DFT results

With PET-MAD-S 1.6 (machine-learned potential), we obtain for MgSc₅Ir₄ (P4/mmm) (remark: without LO-TO splitting) a top optical phonon of 337 cm-1.